DFT results

Task: estimate the r2SCAN+rVV10 result for trigonal Ba1 La2 Te3 in P-3m1, trigonal.
Answer: states at Fermi level with spin-orbit coupling 0.47 per eV per atom